Calculated properties

Calculations on CaPdCl4 (space group I4/mcm, No. 140) (same cell size and shape as CaCuCl4) with GGA-PBEsol yield a theoretical E_g^dir of 0.734 eV.

With rev-vdW-DF2, we obtain for NbPt4S6Se4 (space group P3m1, No. 156) an average DOS within approximately ±0.4 eV of the Fermi level of 0.270 states/eV per atom.

Calculations on La2InTe (space group Pmmm) with r²SCAN yield a cell volume per atom of 34.9 A^3/atom.

With MACE-MPA-0 (machine-learned potential), we obtain for FePtCu2 (space group I-4m2, No. 119) a stiffness matrix element C44 of 92.22 GPa, a Poisson's ratio (Voigt–Reuss–Hill average) of 0.342, a longitudinal sound speed in the polycrystalline material of 4.668 km s⁻¹, a speed of sound (shear waves, polycrystal) of 2.286 km s⁻¹ and a Debye temperature derived from elastic moduli of 324.8 K.